GaSe, S_Se center (site 1 of 3) in a sheet, 1 in 18
functional: HSE06
theoretical maximum bandgap in the neighbourhood of the Fermi energy: 2.778 eV
theoretical HOMO-LUMO energy gap ΔEHL: 2.778 eV

trigonal MgCd4Hg3S8 (P3m1), V_Cd^× center (site 4 of 4), 48-atom cell
functional: r²SCAN
remark: doubtful: the moment doesn't fit the electron count, so bands are partly filled on this k-mesh
theoretical maximum bandgap in the neighbourhood of the Fermi energy: 0.575 eV
theoretical HOMO-LUMO energy gap ΔEHL: 0.000 eV

monoclinic Ga3Al3P5Sb (Cm), Ge_Al center (site 1 of 3), 1 in 9
functional: HSE06
theoretical maximum bandgap in the neighbourhood of the Fermi energy: 1.180 eV
theoretical HOMO-LUMO energy gap ΔEHL: 0.000 eV

monoclinic Cs3RbHg2Sn2 (Pm)
functional: r2SCAN+D3(BJ)-ATM
theoretical maximum bandgap in the neighbourhood of the Fermi energy: 0.498 eV
theoretical HOMO-LUMO energy gap ΔEHL: 0.498 eV

monoclinic Ag2CdGeSe2Te2 (C2)
functional: HSE06
theoretical maximum bandgap in the neighbourhood of the Fermi energy: 0.755 eV
theoretical HOMO-LUMO energy gap ΔEHL: 0.755 eV

In3Ga2P4As (Cm), Pb substituting for Ga (site 2 of 2), 1 in 6
functional: BEEF-vdW
theoretical maximum bandgap in the neighbourhood of the Fermi energy: 0.312 eV
theoretical HOMO-LUMO energy gap ΔEHL: 0.000 eV

rhombohedral VIn2AlO6 (R3), Vac_In^× center (site 2 of 2), 40-atom cell
functional: HSE06
theoretical maximum bandgap in the neighbourhood of the Fermi energy: 2.337 eV
theoretical HOMO-LUMO energy gap ΔEHL: 2.337 eV
total spin moment per cell: 5 μB
maximum atom-resolved spin moment: 1.663 μB

orthorhombic SnTe (Pnma), Se_Te center, 25% Se
functional: r2SCAN+rVV10
theoretical maximum bandgap in the neighbourhood of the Fermi energy: 0.533 eV
theoretical HOMO-LUMO energy gap ΔEHL: 0.533 eV
experimental value: undoped SnTe (rock salt): band gap 0.18 eV (300 K, direct)

tetragonal Bi2O2Se (I4/mmm), In_Bi center, 1 in 10
functional: PBE0
theoretical maximum bandgap in the neighbourhood of the Fermi energy: 2.027 eV
theoretical HOMO-LUMO energy gap ΔEHL: 2.027 eV

monoclinic Tl2ReBr6 (C2/m)
functional: DD-r2SCANH
remark: not the ground state
theoretical maximum bandgap in the neighbourhood of the Fermi energy: 2.701 eV
theoretical HOMO-LUMO energy gap ΔEHL: 2.701 eV
maximum atom-resolved spin moment: 2.659 μB

WSTe, I substituting for S in a sheet, 1 in 12
functional: r²SCAN
theoretical maximum bandgap in the neighbourhood of the Fermi energy: 1.060 eV
theoretical HOMO-LUMO energy gap ΔEHL: 0.000 eV

α-TeO2
functional: DD-r2SCANH
theoretical maximum bandgap in the neighbourhood of the Fermi energy: 4.793 eV
theoretical HOMO-LUMO energy gap ΔEHL: 4.793 eV
experimental value: optical gap 3.75 eV (α)

cubic CuBC4N4 (P-43m)
functional: B1WC
theoretical maximum bandgap in the neighbourhood of the Fermi energy: 4.768 eV
theoretical HOMO-LUMO energy gap ΔEHL: 4.768 eV

monoclinic ordered Cd0.75Zn0.25Se (Pm), V_Se^× center (site 1 of 4), 32-atom cell
functional: GW (G₀W₀@r2SCAN)
theoretical maximum bandgap in the neighbourhood of the Fermi energy: 2.301 eV
theoretical HOMO-LUMO energy gap ΔEHL: 2.301 eV

rhombohedral SrBi2SnO6 (R3), O_i^× center, 30-atom cell
functional: HSE06
theoretical maximum bandgap in the neighbourhood of the Fermi energy: 3.839 eV
theoretical HOMO-LUMO energy gap ΔEHL: 3.839 eV

SnSi7C8 (C2), neutral C vacancy (site 4 of 4), 48-atom cell
functional: HSE06
theoretical maximum bandgap in the neighbourhood of the Fermi energy: 1.359 eV
theoretical HOMO-LUMO energy gap ΔEHL: 0.719 eV

kesterite-type Cu2ZnGeS4, Au_Ge center, 1 in 5
functional: r²SCAN
theoretical maximum bandgap in the neighbourhood of the Fermi energy: 0.754 eV
theoretical HOMO-LUMO energy gap ΔEHL: 0.000 eV
experimental value: undoped Cu2ZnGeS4 (kesterite, I-4): band gap 1.85 eV (direct)

orthorhombic InGa2As3 (Pmm2)
functional: r²SCAN
theoretical maximum bandgap in the neighbourhood of the Fermi energy: 0.447 eV
theoretical HOMO-LUMO energy gap ΔEHL: 0.447 eV

ordered Sn0.5Ge0.5Se, V_Ge^× center (site 1 of 2) in a sheet, 32-atom cell
functional: HISS
remark: doubtful: the k-mesh, or the interpolation on it, may be too coarse
theoretical maximum bandgap in the neighbourhood of the Fermi energy: 0.870 eV

Hg3Zn3SeTe5 (Pm)
functional: HSE06
theoretical maximum bandgap in the neighbourhood of the Fermi energy: 0.677 eV
theoretical HOMO-LUMO energy gap ΔEHL: 0.677 eV

tetragonal LiLa2CuO2S2 (P-4m2), Mg_Cu center, 1 in 4
functional: AM05
theoretical maximum bandgap in the neighbourhood of the Fermi energy: 2.181 eV
theoretical HOMO-LUMO energy gap ΔEHL: 0.000 eV

trigonal SrInGeH (P3m1), Sn_Ge center, 1 in 9
functional: HSE06
theoretical maximum bandgap in the neighbourhood of the Fermi energy: 0.919 eV
theoretical HOMO-LUMO energy gap ΔEHL: 0.919 eV

KNaGeO3 (Pna21), neutral O vacancy (site 2 of 3), 48-atom cell
functional: HSE06
theoretical maximum bandgap in the neighbourhood of the Fermi energy: 3.681 eV
theoretical HOMO-LUMO energy gap ΔEHL: 3.681 eV

rhombohedral Zn3Al2Te6 (R3)
functional: GGA-PBEsol
theoretical maximum bandgap in the neighbourhood of the Fermi energy: 1.595 eV
theoretical HOMO-LUMO energy gap ΔEHL: 1.595 eV